Calculations on a Nb-for-Zr substitution (Nb_Zr) in tetragonal ZrO2 (P42/nmc, #137) (on 1 of 8 sublattice sites) with DFT-PBE yield a total spin moment per cell of 0.999 Bohr magnetons.

With DFT-PBEsol, we obtain for Cd substituting for Ag in Cs2AgBiBr6 (Fm-3m) (1 in 4) (remark: doubtful: the moment doesn't fit the electron count, so bands are partly filled on this k-mesh) a total spin moment per cell of 0.621 Bohr magnetons and a largest single-site spin moment (m_max) of 0.060 Bohr magnetons.

Calculations on a neutral Ru vacancy in RuTe2 (Pa-3) (24-atom cell) with DFT-r2SCAN yield a total spin moment per cell of 0.000 Bohr magnetons and a largest single-site spin moment (m_max) of 0.000 Bohr magnetons.

With DFT (LDA), we obtain for a C-for-N substitution (C_N) (site 5 of 8) in trigonal ordered Ga0.5Al0.5N (P3m1, #156) (x_C = 12.5%) (remark: doubtful) a total spin moment per cell of 0.209 Bohr magnetons and a largest single-site spin moment (m_max) of 0.061 Bohr magnetons.

With optB88-vdW, we obtain for a F-for-O substitution (F_O) (next to 2 Hf) in tetragonal ordered Hf0.5Zr0.5O2 (P-4m2, #115) (on 1 of 16 sublattice sites) a total spin moment per cell of 0.965 Bohr magnetons and a largest single-site spin moment (m_max) of 0.261 Bohr magnetons.

Calculations on a neutral Cl interstitial (Cl_i) in orthorhombic Rb2SnBr3Cl3 (Fmm2, #42) (36-atom host supercell) with DFT-r2SCAN yield a total spin moment per cell of 1 Bohr magnetons and a largest single-site spin moment (m_max) of 0.471 Bohr magnetons.

With LDA+U, we obtain for a Bi-for-Cr substitution (Bi_Cr) in cubic CrReO4 (P-43m, #215) (on 1 of 8 sublattice sites) (remark: doubtful: the moment doesn't fit the electron count, so bands are partly filled on this k-mesh) a total spin moment per cell of 34.45 Bohr magnetons and a largest single-site spin moment (m_max) of 4.021 Bohr magnetons.

Calculations on a freestanding sheet of BC8 (large pair separation) with DFT-HSE06 (remark: doubtful: the moment doesn't fit the electron count, so bands are partly filled on this k-mesh) yield a total spin moment per cell of 1 Bohr magnetons and a largest single-site spin moment (m_max) of 0.036 Bohr magnetons.